Relaxed structures from a DFT study of Ar at the Σ13 (510)[001] symmetric tilt grain boundary in bcc Mo

They can include metastable forms and reference structures, such as a clean host or a free molecule. Learned potentials proposed many of the starting structures, and made any amorphous part.

A slab (1 Ar and 126 Mo atoms), relaxed in r2SCAN with the first 18 atoms held:
127
Lattice="4.7262 8.0329 0 -4.7262 8.0329 0 0 0 38.15" pbc="T T F"
Mo -0.001 0.581 16.855
Mo -1.576 8.614 16.855
Mo 1.574 8.614 16.855
Mo -0.001 3.778 17.191
Mo -1.576 11.811 17.191
Mo 1.574 11.811 17.191
Mo -3.152 6.834 18.464
Mo -0.001 6.834 18.464
Mo 3.15 6.834 18.464
Mo -3.152 9.975 18.459
Mo -0.001 9.975 18.459
Mo 3.15 9.975 18.459
Mo -0.001 3.777 19.731
Mo -1.576 11.81 19.731
Mo 1.574 11.81 19.731
Mo -0.001 0.579 20.065
Mo -1.576 8.612 20.065
Mo 1.574 8.612 20.065
Mo -1.577 4.217 6.505
Mo 1.574 4.218 6.505
Mo -0.001 12.25 6.505
Mo -1.576 7.395 7.108
Mo 1.574 7.392 7.107
Mo -0.002 15.427 7.108
Mo -0.001 2.525 7.527
Mo -1.577 10.558 7.527
Mo 1.574 10.558 7.527
Mo -3.152 5.576 8.118
Mo -0.001 5.576 8.118
Mo 3.15 5.576 8.118
Mo -3.152 8.631 8.733
Mo -0.001 8.631 8.733
Mo 3.15 8.631 8.733
Mo -1.577 3.689 9.407
Mo 1.574 3.689 9.407
Mo -0.001 11.722 9.407
Mo -1.577 6.793 10.054
Mo 1.574 6.793 10.054
Mo -0.001 14.825 10.054
Mo -0.001 1.838 10.616
Mo -1.577 9.871 10.616
Mo 1.574 9.871 10.616
Mo -0.001 4.945 11.225
Mo -1.577 12.978 11.225
Mo 1.574 12.978 11.225
Mo -3.152 8.027 11.87
Mo -0.001 8.027 11.87
Mo 3.15 8.027 11.87
Mo -1.577 3.086 12.464
Mo 1.574 3.086 12.464
Mo -0.001 11.119 12.463
Mo -1.576 6.179 13.14
Mo 1.574 6.179 13.14
Mo -0.001 14.212 13.14
Mo -0.001 1.226 13.719
Mo -1.577 9.259 13.719
Mo 1.574 9.259 13.719
Mo -0.001 4.348 14.279
Mo -1.577 12.381 14.279
Mo 1.574 12.381 14.279
Mo -3.152 7.411 15.007
Mo -0.001 7.411 15.007
Mo 3.15 7.411 15.007
Mo -3.152 10.495 15.478
Mo -0.001 10.495 15.478
Mo 3.15 10.495 15.478
Mo -1.576 5.631 16.269
Mo 1.574 5.631 16.269
Mo -0.001 13.665 16.269
Mo -1.577 5.63 20.657
Mo 1.574 5.63 20.657
Mo -0.001 13.663 20.657
Mo -3.152 10.499 21.437
Mo -0.001 10.499 21.437
Mo 3.149 10.499 21.437
Mo -3.152 7.411 21.91
Mo -0.001 7.411 21.91
Mo 3.149 7.411 21.91
Mo -0.002 4.349 22.64
Mo -1.577 12.381 22.64
Mo 1.574 12.381 22.64
Mo -0.002 1.227 23.199
Mo -1.577 9.26 23.199
Mo 1.574 9.26 23.199
Mo -1.577 6.184 23.797
Mo 1.574 6.184 23.797
Mo -0.002 14.217 23.797
Mo -1.577 3.098 24.465
Mo 1.573 3.098 24.465
Mo -0.002 11.131 24.465
Mo -3.152 8.029 25.034
Mo -0.002 8.03 25.034
Mo 3.149 8.029 25.034
Mo -0.002 4.948 25.68
Mo -1.578 12.981 25.68
Mo 1.573 12.981 25.68
Mo -0.002 1.855 26.3
Mo -1.577 9.889 26.3
Mo 1.573 9.889 26.3
Mo -1.577 6.798 26.916
Mo 1.573 6.799 26.916
Mo -0.002 14.831 26.915
Mo -1.577 3.702 27.545
Mo 1.572 3.702 27.545
Mo -0.002 11.735 27.545
Mo -3.152 8.65 28.104
Mo -0.002 8.65 28.107
Mo 3.148 8.65 28.104
Mo -3.152 5.546 28.746
Mo -0.002 5.548 28.747
Mo 3.147 5.546 28.746
Mo -0.002 2.456 29.432
Mo -1.578 10.489 29.43
Mo 1.573 10.489 29.43
Mo -1.575 7.432 30.036
Mo 1.57 7.432 30.037
Mo -0.003 15.467 30.028
Mo -1.573 4.391 30.631
Mo 1.568 4.391 30.632
Mo -0.003 12.421 30.624
Mo -0.004 9.273 31.048
Mo -3.154 9.238 31.053
Mo 3.15 9.242 31.053
Mo -3.16 6.091 31.645
Mo 3.154 6.09 31.646
Mo -0.003 6.06 31.674
Ar -0.002 6.268 34.691

A slab (1 Ar and 125 Mo atoms), relaxed in r2SCAN with the first 18 atoms held:
126
Lattice="4.7262 8.0329 0 -4.7262 8.0329 0 0 0 38.15" pbc="T T F"
Mo -0.001 0.581 16.855
Mo -1.576 8.614 16.855
Mo 1.574 8.614 16.855
Mo -0.001 3.778 17.191
Mo -1.576 11.811 17.191
Mo 1.574 11.811 17.191
Mo -3.152 6.834 18.464
Mo -0.001 6.834 18.464
Mo 3.15 6.834 18.464
Mo -3.152 9.975 18.459
Mo -0.001 9.975 18.459
Mo 3.15 9.975 18.459
Mo -0.001 3.777 19.731
Mo -1.576 11.81 19.731
Mo 1.574 11.81 19.731
Mo -0.001 0.579 20.065
Mo -1.576 8.612 20.065
Mo 1.574 8.612 20.065
Mo -1.57 4.249 6.533
Mo -0.007 12.282 6.533
Mo -1.618 7.392 7.106
Mo 1.574 7.378 7.116
Mo 0.041 15.425 7.106
Mo -0.09 2.509 7.622
Mo -1.488 10.542 7.622
Mo 1.574 10.57 7.554
Mo -3.152 5.558 8.118
Mo -0.003 5.582 8.123
Mo 3.152 5.582 8.123
Mo -3.152 8.647 8.718
Mo 0.005 8.638 8.738
Mo 3.144 8.638 8.738
Mo 1.575 3.702 9.339
Mo -1.572 3.686 9.417
Mo -0.005 11.719 9.417
Mo -1.569 6.801 10.045
Mo -0.008 14.834 10.045
Mo 1.575 6.772 10.056
Mo 0.003 1.841 10.633
Mo -1.581 9.874 10.633
Mo 1.575 9.87 10.627
Mo 0.008 4.943 11.226
Mo -1.586 12.976 11.226
Mo 1.574 12.983 11.231
Mo -3.152 8.031 11.877
Mo 0 8.023 11.864
Mo 3.149 8.023 11.864
Mo 1.574 3.09 12.448
Mo -1.576 3.085 12.467
Mo -0.001 11.118 12.467
Mo -1.576 6.179 13.131
Mo 1.574 6.179 13.147
Mo -0.001 14.212 13.131
Mo 0 1.223 13.722
Mo -1.578 9.256 13.722
Mo 1.574 9.26 13.721
Mo -0.001 4.348 14.277
Mo -1.576 12.381 14.277
Mo 1.574 12.382 14.285
Mo -3.152 7.411 15.014
Mo -0.002 7.41 15.002
Mo 3.151 7.411 15.002
Mo -3.152 10.497 15.475
Mo -0.001 10.495 15.479
Mo 3.15 10.495 15.479
Mo -1.576 5.632 16.262
Mo 1.575 5.631 16.274
Mo -0.002 13.665 16.261
Mo -1.576 5.631 20.656
Mo 1.574 5.63 20.657
Mo -0.001 13.665 20.657
Mo -3.152 10.5 21.437
Mo -0.001 10.501 21.437
Mo 3.15 10.501 21.437
Mo -3.152 7.412 21.91
Mo -0.001 7.412 21.91
Mo 3.15 7.412 21.91
Mo -0.001 4.35 22.64
Mo -1.576 12.383 22.64
Mo 1.574 12.384 22.641
Mo -0.001 1.229 23.199
Mo -1.576 9.262 23.199
Mo 1.574 9.262 23.199
Mo -1.576 6.187 23.797
Mo 1.574 6.187 23.797
Mo -0.001 14.22 23.797
Mo -1.576 3.1 24.464
Mo 1.574 3.1 24.465
Mo -0.001 11.133 24.464
Mo -3.152 8.032 25.034
Mo -0.001 8.032 25.034
Mo 3.15 8.032 25.034
Mo -0.001 4.951 25.679
Mo -1.576 12.984 25.679
Mo 1.574 12.984 25.68
Mo -0.001 1.859 26.301
Mo -1.577 9.892 26.301
Mo 1.574 9.891 26.3
Mo -1.577 6.802 26.916
Mo 1.574 6.801 26.914
Mo -0.001 14.835 26.916
Mo -1.576 3.705 27.544
Mo 1.574 3.704 27.546
Mo -0.001 11.738 27.544
Mo -3.152 8.656 28.107
Mo -0.002 8.655 28.105
Mo 3.151 8.655 28.105
Mo -0.002 5.549 28.744
Mo 3.151 5.549 28.744
Mo -3.152 5.551 28.745
Mo 0.002 2.458 29.436
Mo -1.579 10.491 29.436
Mo 1.574 10.494 29.429
Mo -1.579 7.439 30.035
Mo 1.575 7.438 30.026
Mo 0.001 15.472 30.035
Mo -1.578 4.393 30.625
Mo 1.575 4.398 30.62
Mo 0.001 12.426 30.625
Mo 0.014 9.24 31.053
Mo 3.134 9.241 31.053
Mo -3.151 9.266 31.066
Mo 0 6.096 31.647
Mo 3.149 6.096 31.647
Mo -3.152 6.069 31.652
Ar -3.151 9.887 34.095

A slab (126 Mo atoms), relaxed in r2SCAN with the first 18 atoms held:
126
Lattice="4.7262 8.0329 0 -4.7262 8.0329 0 0 0 38.15" pbc="T T F"
Mo -0.001 0.581 16.855
Mo -1.576 8.614 16.855
Mo 1.574 8.614 16.855
Mo -0.001 3.778 17.191
Mo -1.576 11.811 17.191
Mo 1.574 11.811 17.191
Mo -3.152 6.834 18.464
Mo -0.001 6.834 18.464
Mo 3.15 6.834 18.464
Mo -3.152 9.975 18.459
Mo -0.001 9.975 18.459
Mo 3.15 9.975 18.459
Mo -0.001 3.777 19.731
Mo -1.576 11.81 19.731
Mo 1.574 11.81 19.731
Mo -0.001 0.579 20.065
Mo -1.576 8.612 20.065
Mo 1.574 8.612 20.065
Mo -1.57 4.25 6.533
Mo -0.007 12.283 6.533
Mo -1.618 7.392 7.106
Mo 1.575 7.378 7.116
Mo 0.041 15.425 7.106
Mo -0.089 2.509 7.622
Mo -1.488 10.542 7.622
Mo 1.575 10.57 7.554
Mo -3.152 5.558 8.118
Mo -0.003 5.583 8.123
Mo 3.152 5.583 8.123
Mo -3.152 8.647 8.719
Mo 0.005 8.638 8.738
Mo 3.144 8.638 8.738
Mo 1.575 3.702 9.339
Mo -1.572 3.686 9.417
Mo -0.005 11.719 9.417
Mo -1.569 6.802 10.045
Mo -0.008 14.835 10.045
Mo 1.575 6.773 10.056
Mo 0.003 1.841 10.633
Mo -1.581 9.874 10.633
Mo 1.574 9.871 10.628
Mo 0.009 4.943 11.226
Mo -1.586 12.976 11.226
Mo 1.575 12.984 11.232
Mo -3.152 8.032 11.877
Mo 0 8.024 11.864
Mo 3.149 8.024 11.864
Mo 1.575 3.091 12.448
Mo -1.576 3.086 12.467
Mo -0.001 11.119 12.467
Mo -1.576 6.18 13.132
Mo 1.575 6.179 13.147
Mo -0.001 14.213 13.132
Mo 0 1.224 13.723
Mo -1.578 9.257 13.722
Mo 1.574 9.261 13.721
Mo -0.001 4.348 14.277
Mo -1.576 12.382 14.277
Mo 1.574 12.383 14.286
Mo -3.152 7.411 15.014
Mo -0.002 7.411 15.002
Mo 3.151 7.411 15.002
Mo -3.152 10.497 15.475
Mo -0.001 10.495 15.479
Mo 3.15 10.495 15.48
Mo -1.575 5.632 16.261
Mo 1.574 5.631 16.274
Mo -0.002 13.665 16.262
Mo -1.575 5.631 20.655
Mo 1.574 5.63 20.656
Mo -0.001 13.664 20.66
Mo -3.151 10.499 21.436
Mo 0 10.499 21.438
Mo 3.15 10.5 21.436
Mo -3.15 7.412 21.91
Mo 0 7.412 21.911
Mo 3.151 7.412 21.91
Mo 0 4.353 22.643
Mo -1.575 12.383 22.637
Mo 1.576 12.383 22.637
Mo 0 1.228 23.196
Mo -1.575 9.26 23.199
Mo 1.576 9.261 23.199
Mo -1.574 6.186 23.792
Mo 1.575 6.186 23.792
Mo 0.001 14.22 23.803
Mo -1.574 3.1 24.463
Mo 1.576 3.1 24.463
Mo 0.001 11.131 24.464
Mo -3.148 8.035 25.042
Mo 0.001 8.033 25.04
Mo 3.15 8.035 25.042
Mo 0.001 4.955 25.687
Mo -1.572 12.984 25.674
Mo 1.575 12.984 25.674
Mo 0.002 1.854 26.286
Mo -1.573 9.892 26.3
Mo 1.577 9.892 26.301
Mo -1.574 6.806 26.908
Mo 1.578 6.806 26.908
Mo 0.002 14.829 26.921
Mo -1.59 3.713 27.546
Mo 1.594 3.713 27.545
Mo 0.002 11.734 27.54
Mo -3.144 8.653 28.126
Mo 0.002 8.65 28.114
Mo 3.148 8.653 28.126
Mo -3.154 5.552 28.733
Mo 3.159 5.552 28.733
Mo 0.002 5.567 28.756
Mo 0.002 2.468 29.346
Mo -1.561 10.498 29.433
Mo 1.565 10.498 29.433
Mo -1.57 7.423 30.04
Mo 1.575 7.423 30.04
Mo 0.003 15.47 30.03
Mo 0.003 12.462 30.611
Mo -1.568 4.332 30.65
Mo 1.573 4.332 30.651
Mo 0.003 9.185 31.071
Mo -3.229 9.331 31.139
Mo 3.234 9.331 31.139
Mo -3.118 6.145 31.651
Mo 0.002 6.136 31.675
Mo 3.122 6.144 31.65
Mo 0.002 3.015 32.222

A slab (1 Ar and 125 Mo atoms), relaxed in r2SCAN with the first 18 atoms held:
126
Lattice="4.7262 8.0329 0 -4.7262 8.0329 0 0 0 38.15" pbc="T T F"
Mo -0.001 0.581 16.855
Mo -1.576 8.614 16.855
Mo 1.574 8.614 16.855
Mo -0.001 3.778 17.191
Mo -1.576 11.811 17.191
Mo 1.574 11.811 17.191
Mo -3.152 6.834 18.464
Mo -0.001 6.834 18.464
Mo 3.15 6.834 18.464
Mo -3.152 9.975 18.459
Mo -0.001 9.975 18.459
Mo 3.15 9.975 18.459
Mo -0.001 3.777 19.731
Mo -1.576 11.81 19.731
Mo 1.574 11.81 19.731
Mo -0.001 0.579 20.065
Mo -1.576 8.612 20.065
Mo 1.574 8.612 20.065
Ar -3.125 10.007 3.522
Mo -1.57 4.251 6.532
Mo -0.007 12.285 6.532
Mo -1.616 7.393 7.106
Mo 1.575 7.378 7.115
Mo 0.039 15.426 7.106
Mo -0.091 2.509 7.623
Mo -1.487 10.541 7.623
Mo 1.574 10.572 7.553
Mo -3.152 5.558 8.116
Mo -0.003 5.583 8.122
Mo 3.152 5.583 8.122
Mo -3.152 8.647 8.719
Mo 0.005 8.638 8.738
Mo 3.144 8.638 8.738
Mo 1.574 3.702 9.339
Mo -1.572 3.686 9.417
Mo -0.005 11.719 9.417
Mo -1.569 6.802 10.045
Mo -0.008 14.835 10.045
Mo 1.574 6.773 10.056
Mo 0.003 1.841 10.634
Mo -1.581 9.874 10.633
Mo 1.574 9.871 10.627
Mo 0.009 4.943 11.226
Mo -1.586 12.976 11.226
Mo 1.574 12.984 11.231
Mo -3.152 8.032 11.876
Mo 0 8.024 11.864
Mo 3.149 8.024 11.864
Mo 1.574 3.091 12.447
Mo -1.577 3.086 12.467
Mo -0.001 11.119 12.467
Mo -1.576 6.179 13.132
Mo 1.574 6.179 13.146
Mo -0.001 14.212 13.132
Mo 0 1.223 13.723
Mo -1.578 9.256 13.723
Mo 1.574 9.26 13.721
Mo -0.001 4.348 14.277
Mo -1.577 12.381 14.277
Mo 1.574 12.383 14.286
Mo -3.152 7.411 15.014
Mo -0.002 7.41 15.002
Mo 3.151 7.411 15.002
Mo -3.152 10.497 15.475
Mo -0.001 10.495 15.479
Mo 3.15 10.495 15.479
Mo -1.576 5.632 16.262
Mo 1.575 5.631 16.274
Mo -0.002 13.665 16.262
Mo -1.576 5.631 20.656
Mo 1.574 5.63 20.657
Mo -0.001 13.664 20.656
Mo -3.152 10.5 21.437
Mo -0.001 10.5 21.437
Mo 3.15 10.5 21.437
Mo -3.152 7.412 21.91
Mo -0.001 7.412 21.91
Mo 3.15 7.412 21.91
Mo -0.001 4.35 22.64
Mo -1.576 12.383 22.64
Mo 1.574 12.383 22.64
Mo -0.001 1.229 23.199
Mo -1.576 9.261 23.199
Mo 1.574 9.262 23.199
Mo -1.576 6.186 23.797
Mo 1.574 6.186 23.797
Mo -0.001 14.219 23.797
Mo -1.576 3.099 24.465
Mo 1.574 3.099 24.465
Mo -0.001 11.132 24.465
Mo -3.152 8.031 25.034
Mo -0.001 8.031 25.034
Mo 3.15 8.031 25.034
Mo -0.001 4.95 25.68
Mo -1.576 12.983 25.68
Mo 1.574 12.983 25.68
Mo -0.001 1.858 26.3
Mo -1.576 9.891 26.3
Mo 1.574 9.891 26.3
Mo -1.576 6.8 26.915
Mo 1.574 6.8 26.915
Mo -0.001 14.834 26.915
Mo -1.576 3.704 27.545
Mo 1.574 3.704 27.545
Mo -0.001 11.737 27.545
Mo -3.152 8.654 28.105
Mo -0.001 8.654 28.105
Mo 3.15 8.653 28.105
Mo -3.152 5.549 28.745
Mo -0.001 5.549 28.745
Mo 3.15 5.549 28.745
Mo -0.001 2.459 29.432
Mo -1.577 10.492 29.432
Mo 1.574 10.492 29.432
Mo -1.577 7.436 30.032
Mo 1.574 7.436 30.032
Mo -0.001 15.469 30.032
Mo -1.576 4.392 30.626
Mo 1.574 4.393 30.626
Mo -0.001 12.425 30.626
Mo -0.001 9.25 31.053
Mo -3.151 9.25 31.053
Mo 3.15 9.251 31.053
Mo -3.152 6.087 31.65
Mo -0.001 6.087 31.65
Mo 3.15 6.087 31.65

A slab (1 Ar and 126 Mo atoms), relaxed in r2SCAN with the first 18 atoms held:
127
Lattice="4.7262 8.0329 0 -4.7262 8.0329 0 0 0 38.15" pbc="T T F"
Mo -0.001 0.581 16.855
Mo -1.576 8.614 16.855
Mo 1.574 8.614 16.855
Mo -0.001 3.778 17.191
Mo -1.576 11.811 17.191
Mo 1.574 11.811 17.191
Mo -3.152 6.834 18.464
Mo -0.001 6.834 18.464
Mo 3.15 6.834 18.464
Mo -3.152 9.975 18.459
Mo -0.001 9.975 18.459
Mo 3.15 9.975 18.459
Mo -0.001 3.777 19.731
Mo -1.576 11.81 19.731
Mo 1.574 11.81 19.731
Mo -0.001 0.579 20.065
Mo -1.576 8.612 20.065
Mo 1.574 8.612 20.065
Ar 1.575 4.433 3.463
Mo -1.585 4.225 6.51
Mo 1.575 4.194 6.481
Mo 0.007 12.258 6.51
Mo -1.583 7.382 7.108
Mo 1.574 7.429 7.113
Mo 0.006 15.415 7.108
Mo 0.005 2.528 7.521
Mo -1.582 10.561 7.521
Mo 1.574 10.557 7.53
Mo -3.152 5.578 8.124
Mo 0.002 5.575 8.114
Mo 3.146 5.575 8.114
Mo -3.152 8.632 8.733
Mo 0 8.631 8.736
Mo 3.149 8.631 8.736
Mo -1.574 3.689 9.407
Mo 1.574 3.691 9.405
Mo -0.003 11.722 9.407
Mo -1.576 6.793 10.055
Mo 1.574 6.792 10.051
Mo -0.001 14.826 10.055
Mo 0 1.839 10.616
Mo -1.577 9.873 10.616
Mo 1.574 9.872 10.616
Mo 0 4.946 11.225
Mo -1.577 12.979 11.225
Mo 1.574 12.978 11.227
Mo -3.152 8.027 11.87
Mo -0.001 8.027 11.87
Mo 3.15 8.027 11.87
Mo -1.576 3.087 12.464
Mo 1.574 3.086 12.463
Mo -0.001 11.12 12.464
Mo -1.576 6.179 13.14
Mo 1.574 6.179 13.139
Mo -0.001 14.212 13.14
Mo -0.001 1.226 13.719
Mo -1.577 9.259 13.719
Mo 1.574 9.26 13.718
Mo -0.001 4.348 14.279
Mo -1.576 12.381 14.279
Mo 1.574 12.382 14.28
Mo -3.152 7.411 15.007
Mo -0.001 7.411 15.007
Mo 3.15 7.411 15.007
Mo -3.152 10.495 15.478
Mo -0.001 10.495 15.478
Mo 3.15 10.495 15.478
Mo -1.576 5.632 16.269
Mo 1.575 5.631 16.269
Mo -0.001 13.665 16.269
Mo -1.576 5.63 20.657
Mo 1.574 5.63 20.657
Mo -0.001 13.663 20.657
Mo -3.152 10.499 21.437
Mo -0.001 10.499 21.437
Mo 3.15 10.499 21.437
Mo -3.152 7.412 21.91
Mo -0.001 7.411 21.91
Mo 3.15 7.412 21.91
Mo -0.001 4.35 22.64
Mo -1.576 12.383 22.64
Mo 1.574 12.383 22.64
Mo -0.001 1.228 23.199
Mo -1.576 9.261 23.199
Mo 1.574 9.261 23.199
Mo -1.576 6.186 23.797
Mo 1.574 6.186 23.797
Mo -0.001 14.219 23.797
Mo -1.576 3.099 24.465
Mo 1.574 3.099 24.465
Mo -0.001 11.132 24.465
Mo -3.152 8.031 25.034
Mo -0.001 8.031 25.034
Mo 3.15 8.031 25.034
Mo -0.001 4.95 25.68
Mo -1.576 12.983 25.68
Mo 1.574 12.983 25.68
Mo -0.001 1.858 26.3
Mo -1.576 9.891 26.3
Mo 1.574 9.891 26.3
Mo -1.576 6.8 26.915
Mo 1.574 6.8 26.915
Mo -0.001 14.833 26.915
Mo -1.576 3.704 27.545
Mo 1.574 3.704 27.545
Mo -0.001 11.737 27.545
Mo -3.152 8.654 28.105
Mo -0.001 8.654 28.105
Mo 3.15 8.654 28.105
Mo -3.152 5.549 28.745
Mo -0.001 5.549 28.745
Mo 3.15 5.549 28.745
Mo -0.001 2.459 29.432
Mo -1.576 10.492 29.432
Mo 1.574 10.492 29.432
Mo -1.576 7.436 30.032
Mo 1.574 7.436 30.032
Mo -0.001 15.469 30.032
Mo -1.576 4.393 30.626
Mo 1.574 4.393 30.626
Mo -0.001 12.426 30.626
Mo -3.152 9.251 31.053
Mo -0.001 9.251 31.053
Mo 3.15 9.251 31.053
Mo -3.152 6.087 31.65
Mo -0.001 6.087 31.65
Mo 3.15 6.087 31.65

A slab (1 Ar and 126 Mo atoms), relaxed in r2SCAN with the first 18 atoms held:
127
Lattice="4.7262 8.0329 0 -4.7262 8.0329 0 0 0 38.15" pbc="T T F"
Mo -0.001 0.581 16.855
Mo -1.576 8.614 16.855
Mo 1.574 8.614 16.855
Mo -0.001 3.778 17.191
Mo -1.576 11.811 17.191
Mo 1.574 11.811 17.191
Mo -3.152 6.834 18.464
Mo -0.001 6.834 18.464
Mo 3.15 6.834 18.464
Mo -3.152 9.975 18.459
Mo -0.001 9.975 18.459
Mo 3.15 9.975 18.459
Mo -0.001 3.777 19.731
Mo -1.576 11.81 19.731
Mo 1.574 11.81 19.731
Mo -0.001 0.579 20.065
Mo -1.576 8.612 20.065
Mo 1.574 8.612 20.065
Ar -1.578 8.03 4.074
Mo -1.575 4.201 6.503
Mo 1.576 4.226 6.507
Mo -0.003 12.259 6.508
Mo -1.576 7.406 7.094
Mo 1.589 7.388 7.108
Mo -0.015 15.42 7.108
Mo -0.002 2.527 7.527
Mo -1.577 10.564 7.532
Mo 1.576 10.56 7.527
Mo -3.15 5.579 8.116
Mo -0.003 5.579 8.116
Mo 3.15 5.578 8.124
Mo -3.149 8.631 8.729
Mo -0.004 8.631 8.729
Mo 3.15 8.634 8.737
Mo -1.576 3.691 9.407
Mo 1.574 3.69 9.408
Mo 0 11.723 9.408
Mo -1.576 6.795 10.052
Mo 1.573 6.795 10.054
Mo 0 14.827 10.054
Mo 0 1.84 10.617
Mo -1.576 9.871 10.615
Mo 1.574 9.873 10.617
Mo -0.001 4.947 11.225
Mo -1.576 12.979 11.227
Mo 1.575 12.98 11.225
Mo -3.151 8.028 11.869
Mo -0.001 8.028 11.869
Mo 3.15 8.028 11.87
Mo -1.576 3.087 12.463
Mo 1.574 3.087 12.464
Mo -0.001 11.12 12.464
Mo -1.576 6.18 13.14
Mo 1.574 6.18 13.14
Mo -0.001 14.213 13.14
Mo -0.001 1.227 13.719
Mo -1.576 9.26 13.718
Mo 1.574 9.26 13.719
Mo -0.001 4.349 14.279
Mo -1.576 12.382 14.28
Mo 1.574 12.382 14.279
Mo -3.152 7.412 15.007
Mo -0.001 7.411 15.007
Mo 3.15 7.411 15.007
Mo -3.152 10.495 15.478
Mo -0.001 10.495 15.478
Mo 3.15 10.495 15.478
Mo -1.576 5.632 16.268
Mo 1.574 5.632 16.269
Mo -0.001 13.665 16.269
Mo -1.576 5.63 20.657
Mo 1.574 5.63 20.657
Mo -0.001 13.664 20.657
Mo -3.152 10.5 21.437
Mo -0.001 10.5 21.437
Mo 3.15 10.5 21.437
Mo -3.152 7.412 21.91
Mo -0.001 7.412 21.91
Mo 3.15 7.412 21.91
Mo -0.001 4.35 22.64
Mo -1.576 12.383 22.64
Mo 1.574 12.383 22.64
Mo -0.001 1.229 23.199
Mo -1.576 9.262 23.199
Mo 1.575 9.262 23.199
Mo -1.576 6.187 23.797
Mo 1.575 6.187 23.797
Mo -0.001 14.22 23.797
Mo -1.576 3.1 24.465
Mo 1.575 3.1 24.465
Mo -0.001 11.133 24.465
Mo -3.152 8.032 25.034
Mo -0.001 8.032 25.034
Mo 3.15 8.032 25.034
Mo -0.001 4.951 25.68
Mo -1.576 12.984 25.68
Mo 1.575 12.984 25.68
Mo -0.001 1.859 26.3
Mo -1.576 9.892 26.3
Mo 1.575 9.892 26.3
Mo -1.576 6.801 26.915
Mo 1.575 6.801 26.915
Mo -0.001 14.834 26.915
Mo -1.576 3.705 27.545
Mo 1.575 3.705 27.545
Mo -0.001 11.738 27.545
Mo -3.151 8.655 28.105
Mo -0.001 8.655 28.105
Mo 3.15 8.655 28.105
Mo -3.151 5.55 28.745
Mo -0.001 5.55 28.745
Mo 3.15 5.55 28.745
Mo -0.001 2.46 29.432
Mo -1.576 10.493 29.432
Mo 1.575 10.493 29.432
Mo -1.576 7.438 30.032
Mo 1.575 7.438 30.032
Mo -0.001 15.471 30.032
Mo -1.576 4.394 30.626
Mo 1.575 4.394 30.626
Mo -0.001 12.427 30.626
Mo -3.151 9.252 31.053
Mo -0.001 9.252 31.053
Mo 3.15 9.252 31.053
Mo -3.151 6.089 31.65
Mo -0.001 6.089 31.65
Mo 3.15 6.089 31.65

A slab (1 Ar and 126 Mo atoms), relaxed in r2SCAN with the first 18 atoms held:
127
Lattice="4.7262 8.0329 0 -4.7262 8.0329 0 0 0 38.15" pbc="T T F"
Mo -0.001 0.581 16.855
Mo -1.576 8.614 16.855
Mo 1.574 8.614 16.855
Mo -0.001 3.778 17.191
Mo -1.576 11.811 17.191
Mo 1.574 11.811 17.191
Mo -3.152 6.834 18.464
Mo -0.001 6.834 18.464
Mo 3.15 6.834 18.464
Mo -3.152 9.975 18.459
Mo -0.001 9.975 18.459
Mo 3.15 9.975 18.459
Mo -0.001 3.777 19.731
Mo -1.576 11.81 19.731
Mo 1.574 11.81 19.731
Mo -0.001 0.579 20.065
Mo -1.576 8.612 20.065
Mo 1.574 8.612 20.065
Mo -1.576 4.218 6.505
Mo 1.574 4.218 6.505
Mo -0.001 12.251 6.505
Mo -1.576 7.395 7.108
Mo 1.574 7.395 7.108
Mo -0.001 15.428 7.108
Mo -0.001 2.526 7.527
Mo -1.576 10.559 7.527
Mo 1.574 10.559 7.527
Mo -3.152 5.577 8.118
Mo -0.001 5.577 8.118
Mo 3.15 5.577 8.118
Mo -3.152 8.632 8.733
Mo -0.001 8.632 8.733
Mo 3.15 8.632 8.733
Mo -1.576 3.69 9.407
Mo 1.574 3.69 9.407
Mo -0.001 11.723 9.407
Mo -1.576 6.794 10.054
Mo 1.574 6.794 10.054
Mo -0.001 14.826 10.054
Mo -0.001 1.839 10.616
Mo -1.576 9.872 10.616
Mo 1.574 9.872 10.616
Mo -0.001 4.946 11.226
Mo -1.576 12.979 11.225
Mo 1.574 12.979 11.226
Mo -3.152 8.028 11.87
Mo -0.001 8.028 11.87
Mo 3.15 8.028 11.87
Mo -1.576 3.087 12.464
Mo 1.574 3.087 12.464
Mo -0.001 11.12 12.464
Mo -1.576 6.18 13.14
Mo 1.574 6.18 13.14
Mo -0.001 14.213 13.14
Mo -0.001 1.227 13.719
Mo -1.576 9.26 13.719
Mo 1.574 9.26 13.719
Mo -0.001 4.349 14.279
Mo -1.576 12.382 14.279
Mo 1.574 12.382 14.279
Mo -3.152 7.411 15.007
Mo -0.001 7.411 15.007
Mo 3.15 7.411 15.007
Mo -3.152 10.495 15.478
Mo -0.001 10.495 15.478
Mo 3.15 10.495 15.478
Mo -1.576 5.631 16.269
Mo 1.575 5.632 16.269
Mo -0.001 13.665 16.269
Mo -1.577 5.63 20.657
Mo 1.574 5.63 20.657
Mo -0.001 13.664 20.657
Mo -3.152 10.499 21.437
Mo -0.001 10.5 21.437
Mo 3.15 10.499 21.437
Mo -3.152 7.412 21.91
Mo -0.001 7.412 21.909
Mo 3.15 7.412 21.909
Mo -0.001 4.35 22.64
Mo -1.576 12.383 22.64
Mo 1.574 12.383 22.641
Mo -0.001 1.229 23.199
Mo -1.576 9.262 23.199
Mo 1.574 9.261 23.199
Mo -1.576 6.186 23.797
Mo 1.574 6.186 23.797
Mo -0.001 14.219 23.797
Mo -1.576 3.099 24.464
Mo 1.574 3.1 24.465
Mo -0.001 11.132 24.464
Mo -3.152 8.031 25.034
Mo -0.001 8.031 25.034
Mo 3.15 8.031 25.034
Mo -0.001 4.95 25.679
Mo -1.576 12.983 25.679
Mo 1.574 12.983 25.68
Mo -0.001 1.858 26.301
Mo -1.577 9.891 26.301
Mo 1.574 9.89 26.299
Mo -1.577 6.802 26.916
Mo 1.574 6.8 26.913
Mo 0 14.835 26.916
Mo -1.576 3.705 27.544
Mo 1.574 3.703 27.546
Mo -0.001 11.738 27.544
Mo -3.152 8.655 28.107
Mo -0.002 8.655 28.104
Mo 3.151 8.655 28.104
Mo -0.003 5.549 28.744
Mo 3.151 5.549 28.744
Mo -3.152 5.55 28.746
Mo 0.002 2.458 29.436
Mo -1.58 10.491 29.436
Mo 1.575 10.494 29.428
Mo -1.579 7.439 30.035
Mo 1.574 7.437 30.025
Mo 0.002 15.472 30.035
Mo -1.578 4.393 30.626
Mo 1.574 4.398 30.619
Mo 0 12.426 30.625
Mo 0.017 9.24 31.053
Mo 3.132 9.24 31.053
Mo -3.152 9.265 31.066
Mo 0 6.096 31.647
Mo 3.148 6.096 31.646
Mo -3.151 6.068 31.653
Ar -3.155 9.898 34.074
